DFT results

DFT-r2SCAN predicts that the zinc telluride ZnTe (+1.5% biaxial strain in the (001) plane) has an energy relative to the unstrained cell of 2.636 meV/atom and a mean in-plane stress, positive in tension of 0.991 GPa.
DFT-r2SCAN predicts that ordered Sc₀.₅Ga₀.₅N in P3m1 (-1% biaxial strain in the (0001) plane) has an energy relative to the unstrained cell of 1.736 meV/atom and a mean in-plane stress, positive in tension of -2.513 GPa.